Simulation summary

Ba3ZrTi2O9 (P4mm, No. 99) by rev-vdW-DF2 -> theoretical bandgap energy 1.86 eV
CdAl2SnO6 (P-6m2, No. 187) by SCAN -> theoretical bandgap energy 0.00 eV
PbSbAsO6 (P-31c), +2.4% biaxial strain in the (0001) plane by LDA -> theoretical bandgap energy 1.29 eV
GeSiO4 (I4_1/a, No. 88), same cell size and shape as ZrSiO4 by PBE0@PBE -> theoretical bandgap energy 2.91 eV
HfGeO4 (I41/a) by GLLB-SC -> theoretical bandgap energy 7.02 eV
La2ScAlO6 (P4/mmm, No. 123), external pressure of 4 GPa by r2SCAN -> theoretical bandgap energy 3.49 eV
ZnGeO2 (P4mm, No. 99), same cell size and shape as SnGeO2 by rev-vdW-DF2 -> theoretical bandgap energy 1.19 eV
D022 TaAl3 (I4/mmm), at 16 GPa by PBEsol -> theoretical bandgap energy 0.00 eV [expt.: TaAl3 (I4/mmm) at ambient pressure: band gap 0 eV (metallic, no gap)]
Y3Si6N11 (P4bm, No. 100), uniaxial ε_[001] = +2%, ε_⊥ = 0 by PBE -> theoretical bandgap energy 3.00 eV
Ga2PBr (P3m1, No. 156) by rev-vdW-DF2 -> theoretical bandgap energy 0.00 eV
Ge2ZrSiO6 (Pmm2) by PBE -> theoretical bandgap energy 1.71 eV
PbI2 (P42/mnm) by HSE06 -> theoretical bandgap energy 2.72 eV [expt.: PbI2 (phase not stated): band gap 2.5 eV (bulk)]